DFT results

1. alpha-zirconium monosilicide [No. 62], (110) surface plane, 9.9 Å thin film: r²SCAN+SOC work function 3.96 eV